Simulation summary

Compound	Space group	System	Theory	Remark	Result
monoclinic YSc3O8	Cm	-1.6% (010) biaxial strain	r2SCAN0	-	calculated Eg (direct) 6.755 eV
tetragonal BaYSe2F	P4/mmm	-1% (001) biaxial strain	DFT (LDA)	-	average electronic part of the relative permittivity 5.880; polarization-averaged long-wavelength refractive index 2.425; signed birefringence (nε − nω) -0.405
tetragonal MnCo5Pt2	I4/mmm	-	PBEsol+SOC	-	net magnetic moment μ 1.5 μ_B/atom
tetragonal Ba3Ti2Se6	I4/mmm	-	DFT (r2SCAN)	doubtful	cell volume per atom 29 Å3/atom
rock-salt zinc oxide	-	+0.75% (110) biaxial strain	rigid-ion Morse (force field)	-	strain energy 1.212 meV per atom; avg. in-plane stress (+ = tension) 2.827 GPa
monoclinic ordered In0.5Al0.5Se	Cc	-	evGW@r2SCAN	-	calculated electronic band gap 2.3 eV
tetragonal Zn3WN4	I-42m	-2% (100) biaxial strain	DFT (r2SCAN)	-	strain energy 6.438 meV per atom; avg. in-plane stress (+ = tension) -4.228 GPa
orthorhombic FePdNi2B2	Fmm2	-	r2SCAN+rVV10	not the ground state	net magnetic moment μ 0.5 μ_B/atom
Hg5S4Se	Cm	-	DFT-PBEsol	-	cell volume per atom 26 Å3/atom
rhombohedral ordered In0.2Ga0.8P0.2As0.8	R3m	+0.75% (0001) biaxial strain	GFN1-xTB (tight binding)	-	cell volume per atom 24 Å3/atom
cubic In3NbS4	I-43m	-	DFT-PBEsol	-	cell volume per atom 26 Å3/atom
tetragonal ZrTi2AgN	P4/mmm	+2% strain along [110], no Poisson relaxation	PET-OMAD-S (machine-learned potential)	-	lowest zone-center optical phonon frequency (negative if imaginary) 118.4 1/cm
MgCd3S2Se2	Fmm2	-	DFT-PBEsol	-	lowest zone-center optical phonon frequency (negative if imaginary) 50.82 1/cm
tetragonal Zn5In2S8	I-4m2	-	DFT (r2SCAN)	-	hole effective mass mh* harmonically averaged over directions 0.581 m_e
TiCu3	Fm-3m	-	DFT-PBEsol	-	D(E) averaged from about 0.2 eV below to about 0.2 eV above EF 0.732 states/eV per atom; Fermi velocity averaged over the Fermi surface 3.364 10⁵ m/s; shear modulus (VRH average) 45.10 GPa; E_Hill 123.7 GPa; Poisson's ratio (Hill) 0.372
trigonal ZrNbMo4	P-3m1	lattice parameters set to WNbMo4 values	hybrid DFT (HSE06)	-	calculated electronic band gap 0.0 eV
orthorhombic Ba2Br5	Ibam	-0.75% (001) biaxial strain	rev-vdW-DF2	-	calculated electronic band gap 0.0 eV
CaF2-type nickel disilicide	-	-1% (001) biaxial strain	GFN1-xTB (tight binding)	-	strain energy -0.806 meV per atom; avg. in-plane stress (+ = tension) 0.612 GPa
orthorhombic CrNi2	Immm	lattice parameters set to MoNi2 values	DFT (r2SCAN)	-	average nearest-neighbor distance 2.537 Å; average Cr-site bond length (12 nearest neighbors) 2.569 Å
orthorhombic ordered Sn0.25Si0.25Ge0.5	Pmm2	pressurized to 1.5 GPa	HSEsol	-	calculated electronic band gap 0.2 eV
HfPd2In	Fm-3m	-	DFT-PBEsol	-	heat of formation -0.7 eV atom⁻¹
ZrGe	Cmcm	+1.5% biaxial strain in the (001) plane	DFT-PBEsol	-	lowest zone-center optical phonon frequency (negative if imaginary) 95.22 1/cm
Nb3Ru	Immm	-	DFT-PBEsol	-	heat of formation -0.2 eV atom⁻¹
Ca4H7F	P-43m	-	DFT-PBEsol	-	longitudinal wave speed cL in a polycrystal 6.953 km/s; vt (polycrystal) 4.146 km/s; θD from the mean sound velocity 581.8 K